DFT results

1. orthorhombic NiSSc2 (Cmcm): r²SCAN unsigned quadrupole coupling constant (QCC) of S 1.36 MHz, highest pure quadrupole resonance frequency of sulfur 0.739 MHz
2. PrCu2Ge2 (I4/mmm): r²SCAN unsigned quadrupole coupling constant (QCC) of Ge 33.2 MHz, highest pure quadrupole resonance frequency of germanium 5.53 MHz
3. CaScPt2Al (I-4m2): r²SCAN unsigned quadrupole coupling constant (QCC) of Sc 14.0 MHz, highest pure quadrupole resonance frequency of scandium 3.00 MHz, EFG V_zz (Al) 0.82 ×10²¹ V/m², η of the EFG at Al 0.00, unsigned quadrupole coupling constant (QCC) of Al 2.90 MHz, highest pure quadrupole resonance frequency of aluminum 0.871 MHz
4. orthorhombic AsCaHNiO5 (P212121): r2SCAN+U unsigned quadrupole coupling constant (QCC) of Ni 38.3 MHz, highest pure quadrupole resonance frequency of nickel 19.2 MHz, EFG V_zz (H) 3.62 ×10²¹ V/m², η of the EFG at H 0.01, unsigned quadrupole coupling constant (QCC) of H 0.250 MHz, highest pure quadrupole resonance frequency of hydrogen 0.188 MHz
5. tetragonal GeNb2SiV2 (P4mm): r²SCAN unsigned quadrupole coupling constant (QCC) of Ge 7.73 MHz, highest pure quadrupole resonance frequency of germanium 1.29 MHz, EFG V_zz (Si) -1.13 ×10²¹ V/m², η of the EFG at Si 0.00
6. monoclinic CsMo2O13P3 (P2/c): r2SCAN+U unsigned quadrupole coupling constant (QCC) of Mo 2.17 MHz, highest pure quadrupole resonance frequency of molybdenum 0.618 MHz
7. SrCu5In (I-4m2): r²SCAN unsigned quadrupole coupling constant (QCC) of In 31.8 MHz, highest pure quadrupole resonance frequency of indium 5.30 MHz
8. monoclinic O4ScVZn (C2/m): r2SCAN+U unsigned quadrupole coupling constant (QCC) of V 9.31 MHz, highest pure quadrupole resonance frequency of vanadium 1.90 MHz
9. tetragonal CuNb2Zn (P4/mmm): r²SCAN unsigned quadrupole coupling constant (QCC) of Cu 10.9 MHz, highest pure quadrupole resonance frequency of copper 5.47 MHz, EFG V_zz (Zn) -3.53 ×10²¹ V/m², η of the EFG at Zn 0.00, unsigned quadrupole coupling constant (QCC) of Zn 10.4 MHz, highest pure quadrupole resonance frequency of zinc 3.12 MHz
10. orthorhombic Ag4BaCa2 (Immm): r²SCAN unsigned quadrupole coupling constant (QCC) of Ca 0.395 MHz, highest pure quadrupole resonance frequency of calcium 0.085 MHz
11. monoclinic Cl6H2Sb (C2/c): r2SCAN+rVV10 unsigned quadrupole coupling constant (QCC) of H 0.161 MHz, highest pure quadrupole resonance frequency of hydrogen 0.121 MHz
12. orthorhombic Ba2Cu3GdO7 (Pmmm): r²SCAN unsigned quadrupole coupling constant (QCC) of Gd 199 MHz, highest pure quadrupole resonance frequency of gadolinium 104 MHz
13. rhombohedral Ca2NiPd3 (R-3m): r²SCAN unsigned quadrupole coupling constant (QCC) of Ni 4.10 MHz, highest pure quadrupole resonance frequency of nickel 2.05 MHz, EFG V_zz (Pd) -11.5 ×10²¹ V/m², η of the EFG at Pd 0.46, unsigned quadrupole coupling constant (QCC) of Pd 184 MHz, highest pure quadrupole resonance frequency of palladium 53.0 MHz
14. hexagonal MoNbSe4 (P-6m2): r2SCAN+rVV10 unsigned quadrupole coupling constant (QCC) of Mo 4.31 MHz, highest pure quadrupole resonance frequency of molybdenum 1.29 MHz
15. monoclinic MgS4Sb2 (C2/m): r2SCAN+rVV10 unsigned quadrupole coupling constant (QCC) of Sb 304 MHz, highest pure quadrupole resonance frequency of antimony 90.9 MHz
16. tetragonal As5HfLa4 (I4): r2SCAN+rVV10 unsigned quadrupole coupling constant (QCC) of Hf 1634 MHz, highest pure quadrupole resonance frequency of hafnium 350 MHz
17. orthorhombic BaSb2Zn (Pnma): r2SCAN+rVV10 unsigned quadrupole coupling constant (QCC) of Zn 3.52 MHz, highest pure quadrupole resonance frequency of zinc 0.980 MHz
18. orthorhombic Ga4LaRu (Cmcm): r²SCAN unsigned quadrupole coupling constant (QCC) of Ru 53.7 MHz, highest pure quadrupole resonance frequency of ruthenium 15.5 MHz
19. hexagonal HfTi2Zr6 (P6/mmm): r²SCAN unsigned quadrupole coupling constant (QCC) of Zr 26.4 MHz, highest pure quadrupole resonance frequency of zirconium 7.70 MHz, EFG V_zz (Ti) -1.56 ×10²¹ V/m², η of the EFG at Ti 0.00, unsigned quadrupole coupling constant (QCC) of Ti 9.33 MHz, highest pure quadrupole resonance frequency of titanium 2.00 MHz
20. Sr3SbBO3 (P63/mmc): r²SCAN unsigned quadrupole coupling constant (QCC) of B 2.70 MHz, highest pure quadrupole resonance frequency of boron 1.35 MHz, EFG V_zz (O) -4.83 ×10²¹ V/m², η of the EFG at O 0.78, unsigned quadrupole coupling constant (QCC) of O 2.99 MHz, highest pure quadrupole resonance frequency of oxygen 0.820 MHz
21. trigonal AsBO5Sr (P3121): r²SCAN unsigned quadrupole coupling constant (QCC) of B 0.791 MHz, highest pure quadrupole resonance frequency of boron 0.456 MHz, EFG V_zz (As) 12.2 ×10²¹ V/m², η of the EFG at As 0.95, unsigned quadrupole coupling constant (QCC) of As 91.4 MHz, highest pure quadrupole resonance frequency of arsenic 52.1 MHz
22. SrMgNi2In4 (Amm2): r²SCAN unsigned quadrupole coupling constant (QCC) of Mg 6.12 MHz, highest pure quadrupole resonance frequency of magnesium 1.71 MHz
23. SrNi2Zn (R-3m): r²SCAN unsigned quadrupole coupling constant (QCC) of Ni 11.5 MHz, highest pure quadrupole resonance frequency of nickel 5.75 MHz, EFG V_zz (Zn) 8.39 ×10²¹ V/m², η of the EFG at Zn 0.00, unsigned quadrupole coupling constant (QCC) of Zn 24.8 MHz, highest pure quadrupole resonance frequency of zinc 7.43 MHz
24. tetragonal La2MgOSc (P4/mmm): r²SCAN unsigned quadrupole coupling constant (QCC) of Sc 47.8 MHz, highest pure quadrupole resonance frequency of scandium 10.2 MHz, EFG V_zz (Mg) 0.58 ×10²¹ V/m², η of the EFG at Mg 0.00, unsigned quadrupole coupling constant (QCC) of Mg 2.81 MHz, highest pure quadrupole resonance frequency of magnesium 0.843 MHz